Simulation summary

PBE0-D3(BJ)//ωB97X-D3(BJ) run on gaseous AlHPh, name: hydrido(phenyl)aluminium (remark: not checked against measurements) finished: IE_v = 7.34 eV, adiabatic ionization energy (AIE) = 6.52 eV, electron affinity (vertical) = 0.69 eV, electron affinity (adiabatic) = 1.10 eV, anion VDE = 1.41 eV
ωB97M-V//ωB97X-D3(BJ) run on gaseous TaOF3, name: trifluorooxotantalum (remark: not checked against measurements) finished: IE_v = 12.70 eV, adiabatic ionization energy (AIE) = 11.81 eV, electron affinity (adiabatic) = 0.96 eV, anion VDE = 2.34 eV